DFT results

At the DFT (r2SCAN) level, neutral Ti on the Mg site (TiMg) in MgTi₅ in P6̄m2, hexagonal (24-atom cell, Ti-rich) shows a defect formation energy of 0.15 eV.
According to hybrid DFT (HSE06), a neutral In-on-Ir antisite in Y5Ir2In4 in Pbam (44-atom cell, from the pure elements) (remark: doubtful: it includes the strain energy of another functional's geometry) has a defect formation energy of 1.18 eV.
At the DFT (r2SCAN) level, neutral Sb on the Ni site (SbNi) (site 2 of 3) in Ca₂Ni₄InSb₃ in P4̄m2, tetragonal (30-atom cell, from the pure elements) shows a defect formation energy of 1.95 eV.
At the r²SCAN+rVV10 level, the neutral Ga vacancy (VGa) in Y₅Pd₄Ga in P4/mmm, tetragonal (40-atom cell, from the pure elements) shows a defect formation energy of 1.65 eV.
At the DFT (r2SCAN) level, neutral Ni on the Co site (NiCo) (next to 6 Co, 1 Mo, 2 Ni and 3 Ti) in Ti₂MoCo₆Ni₃ in R3m, rhombohedral (36-atom cell, from the pure elements) (remark: doubtful: it includes the strain energy of another functional's geometry) shows a defect formation energy of -1.56 eV.
At the DFT (LDA) level, the neutral Ag vacancy (VAg) (site 2 of 3) in Mg₄Ag₃In in P4/mmm, tetragonal (64-atom cell, from the pure elements) (remark: doubtful: it includes the strain energy of another functional's geometry) shows a defect formation energy of 0.87 eV.
According to DFT-PBEsol, neutral Cu on the Al site (CuAl) (site 2 of 4) in Rh₂CuAgAl₈ in P1̄, triclinic (24-atom cell, from the pure elements) has a defect formation energy of -0.26 eV.
According to DFT-PBEsol, neutral interstitial Bi (Biᵢ) in CuHf₂Bi₃ in P4̄m2, tetragonal (24-atom cell, from the pure elements) has a defect formation energy of 0.71 eV.
At the DFT (r2SCAN) level, the neutral Mg vacancy (VMg) in Mg₃Y in Pm3̄m, cubic (32-atom cell, Y-rich) (remark: doubtful) shows a defect formation energy of 1.32 eV.
At the hybrid DFT (HSE06) level, neutral Co on the Al site (CoAl) (site 1 of 3) in TiCo₆Al₅ in Cmmm, orthorhombic (36-atom cell, from the pure elements) (remark: doubtful: it includes the strain energy of another functional's geometry) shows a defect formation energy of -2.35 eV.
At the DFT (r2SCAN) level, neutral Te on the S site (TeS) (site 2 of 2) in Cd₆S₂SeTe₃ in P3m1, trigonal (36-atom cell, from the pure elements) shows a defect formation energy of 0.32 eV.
At the SevenNet-0 (machine-learned potential) level, the neutral Si vacancy (VSi) (site 2 of 7) in Si₇C₄Ge₃ in P1, triclinic (28-atom cell, from the pure elements) (remark: doubtful: it relaxed to a cell whose proportions differ from the given one's by over 8%) shows a defect formation energy of 0.06 eV.
According to DFT-PBEsol, a neutral Li interstitial (Liᵢ) in KAuO₂ in Cmcm, orthorhombic (48-atom cell, from the pure elements) has a defect formation energy of -0.76 eV.
According to SevenNet-0 (machine-learned potential), neutral Pt on the Hf site (PtHf) in MgHfPtPd in F4̄3m, cubic (32-atom cell, from the pure elements) has a defect formation energy of 0.81 eV.
At the HSE06+D3(BJ) level, neutral Ta on the Pt site (TaPt) (site 1 of 2) in TaSnPt₂Se₈ in Pm, monoclinic (24-atom cell, from the pure elements) (remark: doubtful: it includes the strain energy of another functional's geometry) shows a defect formation energy of -1.17 eV.
According to DFT (LDA), a neutral H interstitial (Hᵢ) in W₂TiMoS₈ in Pmm2, orthorhombic (24-atom cell, from the pure elements) (remark: doubtful: it includes the strain energy of another functional's geometry) has a defect formation energy of -0.40 eV.
At the PET-OMat-S (machine-learned potential) level, the neutral La vacancy (VLa) in LaNiAgSi₂ in P4/nmm, tetragonal (30-atom cell, from the pure elements) shows a defect formation energy of 4.51 eV.
At the DFT-PBEsol level, the neutral Mg vacancy (VMg) in MgTi₂Rh₃ in P4/mmm, tetragonal (24-atom cell, from the pure elements) shows a defect formation energy of 2.33 eV.
According to DFT-PBEsol, neutral Ag on the K site (Ag_K) in K₂AgVCl₆ in P3̄m1, trigonal (30-atom cell, from the pure elements) has a defect formation energy of 3.61 eV.
According to vdW-DF-cx, the neutral S vacancy (VS) (site 4 of 4) in Mg₂Zn₃S₄Se in Cm, monoclinic (30-atom cell, from the pure elements) (remark: doubtful: it includes the strain energy of another functional's geometry) has a defect formation energy of 4.07 eV.
According to HSE06+D3(BJ), a neutral Li interstitial in TeSe2 in C2 (24-atom cell, Te-rich) (remark: doubtful: it includes the strain energy of another functional's geometry) has a defect formation energy of -0.80 eV.
According to PET-OMat-S (machine-learned potential), a neutral Ti vacancy in TiMo5Al2 in P-4m2 (32-atom cell, from the pure elements) has a defect formation energy of 3.32 eV.
According to SevenNet-0 (machine-learned potential), neutral Nb on the Ti site (NbTi) in Ti₂NbPd in P4/mmm, tetragonal (32-atom cell, from the pure elements) has a defect formation energy of 0.32 eV.
According to r²SCAN+SOC, neutral interstitial Ga (Gaᵢ) in SrAg₂InGa in Imm2, orthorhombic (25-atom cell, from the pure elements) (remark: doubtful: it includes the strain energy of another functional's geometry) has a defect formation energy of 0.80 eV.